Calculated properties

1. K3NbSe4 [Pnma], Ba on K's site, site 8d at 0.06 0.55 0.29, in the growth that favours it most: r²SCAN+rVV10 with HSE06 band edges (remark: further charges may be stable) formation energy for E$_F$ in the middle of the band gap 0.18 eV
2. Ba3Ca2Si2N6 [C2/c], Pm on Ca's site: r²SCAN with HSE06 band edges (remark: further charges may be stable) number of unpaired non-4f electrons (q = +1) 0.00, number of unpaired non-4f electrons (q = 0) 1
3. TiVMn2 [P4/mmm], dilute Sn solute: r2SCAN (remark: it replaces Ti) ΔH$_{sol}$ at saturation 0.66 eV, volume change of the host lattice 22.3 Å³ per solute atom
4. β-silicon nitride, (Mg$_\text{Si}$–Ge$_\text{Si}$) defect complex: HSE06 (remark: Ge_Si–Mg_Si(-4) has rearranged away from the named sites; some electrons of Ge_Si–Mg_Si(-4) may be the host's own; Ge_Si–Mg_Si(-4) may not be converged) pair binding energy for n-type limit, E$_F$ = E$_c$ (energy released on pairing) -1.33 eV
5. Ag$_3$Ca$_5$ [I4/mcm], (110) slab, Ag-terminated, with Ca$_4$Ag$_2$ beneath: r2SCAN work function φ 3.28 eV
6. La$_{0.75}$Lu$_{1.25}$O$_3$ [Ia$\bar{3}$], random solid solution: r2SCAN average lanthanum–oxygen nearest-neighbour (NN) separation 2.41 Å, average lutetium–oxygen nearest-neighbour (NN) separation 2.26 Å
7. LiTa3O8 [C2/c], (22-1) surface, ending in O over O, 2 O, O, O and LiTa3, from the bulk band edges: r2SCAN EA 4.10 eV
8. AlBa$_2$InSe$_5$ [Cmc2$_1$], (010) slab, Se-terminated, with Se and Al beneath: r²SCAN+rVV10 outward displacement of the outermost Se atoms relative to the slab centre 0.00 Å
9. Au$_2$Ge$_2$Sr [I4/mmm], (001) slab, terminated by half a plane of Sr, with Ge beneath: r2SCAN isotropic part of the surface stress tensor (positive for tension) 0.1 N/m
10. zinc-blende GaSb [F-43m], Si on Sb's site next to interstitial H: r2SCAN pair binding energy for Si$_\text{Sb}$′ + H$_\text{i}^{•}$ ⇌ (Si$_\text{Sb}$-H$_\text{i}$)$^{×}$ (energy released on pairing) 0.83 eV
11. C$_8$H$_6$Cl$_2$O$_4$ [Pnma], V$_\text{H}$ center, Wyckoff 8d, x = 0.05, y = 0.53, z = 0.73: r²SCAN+rVV10 with HSE06 band edges (remark: further charges may be stable) number of unpaired spins in charge state 0 1
12. m-zirconia, (Sc$_\text{Zr}$–Cl$_\text{O}$) defect complex: r2SCAN (remark: the host may rearrange around Cl_O(+3)) pair binding energy for Cl$_\text{O}^{•••}$ + Sc$_\text{Zr}$′ ⇌ (Cl$_\text{O}$-Sc$_\text{Zr}$)$^{••}$ (energy released on pairing) 1.35 eV